Calculated properties

1. cubic Rh3PaH (Pm-3m): DFT (r2SCAN) interband imaginary permittivity ε″ at 0.5 eV 17, interband imaginary permittivity ε″ at 0.75 eV 22, interband imaginary permittivity ε″ at 1 eV 23, interband imaginary permittivity ε″ at 1.25 eV 16, interband imaginary permittivity ε″ at 1.5 eV 22, interband imaginary permittivity ε″ at 2 eV 11
2. tetragonal Ru2YbSi2 (I4/mmm): DFT (r2SCAN) interband imaginary permittivity ε″ at 0.5 eV 66, interband imaginary permittivity ε″ at 0.75 eV 42, interband imaginary permittivity ε″ at 1 eV 27, interband imaginary permittivity ε″ at 1.25 eV 19, interband imaginary permittivity ε″ at 1.5 eV 14, interband imaginary permittivity ε″ at 2 eV 14
3. orthorhombic In3Au2Y (Pmc21): DFT (r2SCAN) interband imaginary permittivity ε″ at 3 eV 13, interband imaginary permittivity ε″ at 5 eV 4.1
4. hexagonal Ni6Ge2Si (P-62m): DFT (r2SCAN) interband imaginary permittivity ε″ at 3 eV 12, interband imaginary permittivity ε″ at 5 eV 10
5. tetragonal Zn4Au3CuCa2 (P-4m2): DFT (r2SCAN) interband imaginary permittivity ε″ at 0.5 eV 115, interband imaginary permittivity ε″ at 0.75 eV 65, interband imaginary permittivity ε″ at 1 eV 40, interband imaginary permittivity ε″ at 1.25 eV 25, interband imaginary permittivity ε″ at 1.5 eV 20, interband imaginary permittivity ε″ at 2 eV 9.1
6. orthorhombic GaIn2Ir2 (Immm): DFT (r2SCAN) interband imaginary permittivity ε″ at 0.5 eV 94, interband imaginary permittivity ε″ at 0.75 eV 63, interband imaginary permittivity ε″ at 1 eV 26, interband imaginary permittivity ε″ at 1.25 eV 18, interband imaginary permittivity ε″ at 1.5 eV 14, interband imaginary permittivity ε″ at 2 eV 8.2
7. orthorhombic InPt4La (Cmmm): DFT (r2SCAN) interband imaginary permittivity ε″ at 0.5 eV 82, interband imaginary permittivity ε″ at 0.75 eV 40, interband imaginary permittivity ε″ at 1 eV 41, interband imaginary permittivity ε″ at 1.25 eV 26, interband imaginary permittivity ε″ at 1.5 eV 23, interband imaginary permittivity ε″ at 2 eV 22
8. Ti2Ni (Fd-3m): DFT (r2SCAN) interband imaginary permittivity ε″ at 3 eV 24, interband imaginary permittivity ε″ at 5 eV 9.1
9. monoclinic Mg7Ba3Ge4 (C2/m): DFT (r2SCAN) interband imaginary permittivity ε″ at 3 eV 15, interband imaginary permittivity ε″ at 5 eV 4.7
10. Mg6RhIr2 (P-3m1): DFT (r2SCAN) interband imaginary permittivity ε″ at 3 eV 9.6, interband imaginary permittivity ε″ at 5 eV 4.7
11. monoclinic Al2Au4Ag5 (P2/m): DFT (r2SCAN) interband imaginary permittivity ε″ at 3 eV 7.0, interband imaginary permittivity ε″ at 5 eV 3.7
12. monoclinic InPd4Sc (C2/m): DFT (r2SCAN) interband imaginary permittivity ε″ at 3 eV 13, interband imaginary permittivity ε″ at 5 eV 6.4